First-principles data

| Formula | Symmetry | Case | Theory | Remark | Result |
|---|---|---|---|---|---|
| orthorhombic scandium monosilicide | Cmcm, No. 63 | Si-rich by 0.2 at.% | RPBE + dilute-defect thermodynamics | the same calculation in r2SCAN missed its lab check on diffusion in compounds | apparent activation energy for diffusion parallel to c by the Sc vacancy mechanism at 300 °C, formation and migration energies combined 2.71 eV; apparent activation energy for diffusion parallel to c by the Si vacancy mechanism at 300 °C, formation and migration energies combined 3.86 eV; apparent c-axis diffusion activation energy at 300 °C, Sc antisite–vacancy complex mechanism, formation plus migration 10.41 eV; effective diffusion activation energy parallel to c at 300 °C, divacancy mechanism, including formation and migration terms 4.41 eV; apparent activation energy for diffusion parallel to c by the Sc interstitial mechanism at 300 °C, formation and migration energies combined 7.67 eV; apparent activation energy for diffusion parallel to c by the Si interstitial mechanism at 300 °C, formation and migration energies combined 2.99 eV |
| cubic scandium trialuminide | Pm-3m, No. 221 | Al-rich by 0.2 at.% | r²SCAN + dilute-defect thermodynamics | this method missed its lab check on diffusion in compounds; a lower path may exist | Ea,eff(V_Sc, 300 °C), formation plus migration 3.86 eV; effective diffusion activation energy at 300 °C, divacancy mechanism, including formation and migration terms 3.59 eV |